Q: What does HSE03 give for Al5P2Sb3 (space group R3m)?
A: The theoretical smallest direct gap is 0.846 eV.